Computed values

Ag2HfK2Te4 (C222, #21) | r2SCAN+rVV10 | Hf NQCC (absolute value): 105 MHz | highest Hf NQR frequency: 22.2 MHz | EFG Vzz (Te): 15.0 ×10²¹ V/m² | ηQ(Te): 0.84
HfNiPb (F-43m) | r2SCAN shifted to the HSE06 gap | direct optical absorption coefficient α at λ = 589 nm: 50 per μm | ideal solar cell efficiency for a 0.5 μm thick absorber with direct absorption only: 1.4 %
B6CaCo12 (R-3m, #166) | r²SCAN | dNN(Co–B): 2.02 Å | dNN(Ca–B): 3.01 Å
Ni2ScSi3 (I4/mmm, #139) | r²SCAN | magnetic moment: 0.06 Bohr magnetons per atom
C14H17NO2 (P2_1, #4) | r2SCAN+rVV10 | b-axis electron effective mass: 7.9 m_e | me* along a: 12 m_e | conduction-band effective mass normal to the (001) plane: 50 m_e
AsBaBiCa2 (P4mm, #99) | r2SCAN+rVV10 shifted to the HSE06 gap | long-wavelength refractive index: 2.70 | electronic contribution to the dielectric constant: 7.29 | index of refraction at 589 nm: 3.53 | birefringence Δn at long wavelengths: 0.060 | Δn at 589 nm: 0.084 | energy at which direct absorption first reaches 1 per micrometre: 1.95 eV
Ga3La2Mg (Fmmm, #69) | r²SCAN | La 5d electron count per atom (filled states): 2.2 | lanthanum 5d band centre (filled states only, Fermi level at zero): -1.60 eV | La 4f electron count per atom (filled states): 0.1 | lanthanum 4f band centre (filled states only, Fermi level at zero): -1.24 eV | Ga 4s electron count per atom (filled states): 1.1 | gallium 4s band centre (filled states only, Fermi level at zero): -6.29 eV
Hf3ZnN (Cmcm) | r²SCAN | dNN(Hf–N): 2.24 Å | dNN(Hf–Zn): 2.77 Å
C17H9ClN2O2 (P-1, #2) | r2SCAN+rVV10 | N 2p electron count per atom (filled states): 3.6 | occupied N 2p band centre relative to the VBM: -4.51 eV | Cl 3p electron count per atom (filled states): 5.1 | occupied Cl 3p band centre relative to the VBM: -3.11 eV
O4Rb3Rh2 (Cmcm, #63) | r²SCAN | cell volume per atom: 18.8 Å³/atom
trigonal silver fulminate (AgCNO) (R-3, #148) | r²SCAN | Ag 4d electron count per atom (filled states): 9.8 | occupied Ag 4d band centre relative to the VBM: -2.69 eV | C 2p electron count per atom (filled states): 2.8 | occupied C 2p band centre relative to the VBM: -3.64 eV | O 2p electron count per atom (filled states): 4.5 | occupied O 2p band centre relative to the VBM: -4.48 eV
C4H4O2 (P2_1, #4) | r2SCAN+rVV10 shifted to the HSE06 gap | long-wavelength refractive index: 1.69 | electronic contribution to the dielectric constant: 2.87 | index of refraction at 589 nm: 1.73 | birefringence Δn at long wavelengths: 0.345 | Δn at 589 nm: 0.376 | Abbe number: 31